Calculated properties

At the r²SCAN+rVV10 and r²SCAN level, tetragonal Al$_2$MgSe$_4$ (I$\bar{4}$) shows a largest shear thickness coupling k2 of 2.0 %, a largest clamped film e31f of 0.23 C/m² and a largest harvesting figure of 0.76 GPa.
According to r²SCAN, monoclinic BaBeFO$_4$P (Cc) has a largest shear thickness coupling k2 of 1.3 %, a largest clamped film e31f of 0.25 C/m² and a largest harvesting figure of 0.68 GPa.
According to r²SCAN+U and HSE06, trigonal F$_6$GaInV (P312) has a largest shear thickness coupling k2 of 0.3 %, a largest clamped film e31f of 0.10 C/m² and a largest harvesting figure of 0.13 GPa.
According to r²SCAN, 10H-SiC (P3m1) has a largest shear thickness coupling k2 of 0.0 %, a largest clamped film e31f of 0.03 C/m² and a largest harvesting figure of 0 GPa.
According to r²SCAN, orthorhombic ordered Ba$_{0.5}$Ca$_{0.5}$Al$_2$O$_4$ (Imm2) has a largest shear thickness coupling k2 of 6.1 %, a largest clamped film e31f of 0.63 C/m² and a largest harvesting figure of 4.1 GPa.
At the r²SCAN level, hexagonal Ca$_3$InNa$_3$P$_4$ (P6$_3$mc) shows a largest shear thickness coupling k2 of 2.1 %, a largest clamped film e31f of 0.39 C/m² and a largest harvesting figure of 1.1 GPa.
According to r²SCAN+U and HSE06, monoclinic O$_8$Si$_2$V$_3$ (Pc) has a largest shear thickness coupling k2 of 4.5 %, a largest clamped film e31f of 1.16 C/m² and a largest harvesting figure of 8.4 GPa.
According to r²SCAN, tetragonal Ag$_2$BeS$_4$Sn (I$\bar{4}$2m) has a largest shear thickness coupling k2 of 1.6 %, a largest clamped film e31f of 0.23 C/m² and a largest harvesting figure of 0.62 GPa.
According to r²SCAN+rVV10 and r²SCAN, low-temperature trithallium lead pentabromide has a largest shear thickness coupling k2 of 0.1 %, a largest clamped film e31f of 0.08 C/m² and a largest harvesting figure of 0.03 GPa.
According to r²SCAN+U and HSE06, orthorhombic Co$_3$F$_8$Zn (C222) has a largest shear thickness coupling k2 of 0.1 %, a largest clamped film e31f of 0.04 C/m² and a largest harvesting figure of 0.04 GPa.
According to r²SCAN, BaP10 (Cmc21) has a largest shear thickness coupling k2 of 2.4 %, a largest clamped film e31f of 0.20 C/m² and a largest harvesting figure of 0.35 GPa.
According to r²SCAN+rVV10 and r²SCAN, monoclinic CuInMgTe$_3$ (Cm) has a largest shear thickness coupling k2 of 0.2 %, a largest clamped film e31f of 0.09 C/m² and a largest harvesting figure of 0.1 GPa.
According to r²SCAN, rhombohedral BiCa$_2$O$_6$Y (R3) has a largest shear thickness coupling k2 of 2.2 %, a largest clamped film e31f of 0.51 C/m² and a largest harvesting figure of 1.9 GPa.
According to r²SCAN, cubic yttrium carbonate (I2$_1$3) has a largest shear thickness coupling k2 of 0.9 %, a largest clamped film e31f of 0.17 C/m² and a largest harvesting figure of 0.42 GPa.
At the r²SCAN+rVV10 and r²SCAN level, Ca2ZnBi2 (Cmc21) shows a largest shear thickness coupling k2 of 25.6 %, a largest clamped film e31f of 1.75 C/m² and a largest harvesting figure of 9.7 GPa.
At the r²SCAN+rVV10 and r²SCAN level, orthorhombic Ge$_4$Se$_9$ (Pca2$_1$) shows a largest shear thickness coupling k2 of 0.5 %, a largest clamped film e31f of 0.04 C/m² and a largest harvesting figure of 0.02 GPa.